{"compound": "beta-Fe2O3", "system": "transition: Néel", "expt.": "Fe2O3 (α, R-3c): Curie-Weiss temperature -2940 K (from susceptibility well above the Néel temperature)", "method": "r2SCAN+U linear response", "Curie-Weiss temperature by linear response [K]": -742}